DFT results

| compound | case | theory | remark | r_min(B–F), charge state q = +4 [Å] | distance of the B atom from the lattice site, charge +4 [Å] | r_min(B–F), charge state q = +2 [Å] | distance of the B atom from the lattice site, charge +2 [Å] | r_min(B–F), charge state q = +1 [Å] | distance of the B atom from the lattice site, charge +1 [Å] |
|---|---|---|---|---|---|---|---|---|---|
| fluorite CaF₂ | F-site B | DD-RSH-CAM | this charge state isn't settled | 1.36 | 0.65 | 1.46 | 0.45 | 1.37 | 0.55 |